Calculated properties

Crystal & Case & Functional & Remark & Initial-state O 1s core-level binding energy shift relative to the O average in the defect-free film [eV] & O 1s binding energy shift in the initial-state approximation, relative to the same atom without the defect [eV] \\
\hline
amorphous InGaZnO4 (cooled at 3 K/ps) & O atom (bonded to 2 In and 2 Zn; 3.80 Å from the defect) at an O vacancy (charge 0; the missing O was bonded to 3 In; nearest metals In at 1.7 Å, In at 2.1 Å, In at 2.4 Å, Ga at 2.9 Å and Ga at 3.5 Å) & r2SCAN & not checked against measurements; a learned potential made the glass; with the core hole its sign may differ & 0.64 & 0.27 \\
non-crystalline In–Ga–Zn oxide with [In]:[Ga]:[Zn] = 2:1:2 & O atom (bonded to 2 In, 1 Ga and 1 Zn; 2.69 Å from the defect) at interstitial H (charge +1; as a hydroxyl; nearest metals Ga at 2.3 Å, Zn at 2.5 Å, In at 2.5 Å, Ga at 2.6 Å and Zn at 2.9 Å) & r2SCAN & not checked against measurements; a learned potential made the glass; without the cell's charged background, about 0.2 eV higher per unit of positive charge; with the core hole its sign may differ & 0.63 & 0.05 \\